Calculated properties

Formula; System; Functional; Remark; Result
Si(100)-(2×1), with one H on each dimer atom; reaction Si-H* + Si(nPr)Cl3 → Si-Si(nPr)Cl2* + HCl (ligand exchange on a hydrogen-ended surface), 1.18 nm² cell; HSE06-D3(BJ)//r2SCAN+rVV10; not checked against measurements; "activation energy from the adsorbed state 1.82 eV; ΔE‡ measured from the infinitely separated reactants 1.28 eV; reverse barrier from the adsorbed products 1.32 eV; ΔE‡_overall, largest rise from any state to a subsequent one, desorption step included 1.82 eV"
amorphous SiO2 with 4.1 OH/nm²; "reaction O-H* + O-SiMe2(NMe2)* → (O)2SiMe2* + HNMe2 (later ligand exchange; following O-H* + SiMe2(NMe2)2 → O-SiMe2(NMe2)* + HNMe2; the grafted Si is bonded to one O of the surface), 1.45 nm² cell"; RPBE//r2SCAN+rVV10; "r2SCAN+rVV10 missed its lab check on barriers; a lower path may exist; one patch of a glass that a learned potential made"; "reaction barrier 0.87 eV; reverse barrier from the adsorbed products 1.14 eV"
otherwise H-covered Si(001)-2×1; reaction H* + Cl* → HCl(g) (recombinative desorption) at the two atoms of one dimer (Si-H and Ge-Cl), 2.36 nm² cell; rev-vdW-DF2//r2SCAN+rVV10; "r2SCAN+rVV10 missed its lab check on barriers; no saddle was found"; reaction barrier 2.23 eV